Computed values

formula, case, theory, remark, ⁶⁹Ga isotropic hyperfine coupling [MHz], "b(⁶⁹Ga) (axial hf term, A∥ = a + 2b) [MHz]"
alpha-gallium mononitride, "Ca_Ga–Cd_Ga complex, charge +1, spin 3/2, about C1 symmetry, nucleus: Ga with 4 N at 1.92 to 1.96 Å, 1.96 Å from the atom with the most spin, the lower in isotropic coupling's size of 2 such", PBEsol on HSE06 geometries, a state with opposed spins is lower; the ground state is unsure; the isotropic part lacks core polarization, -17.4, 0.59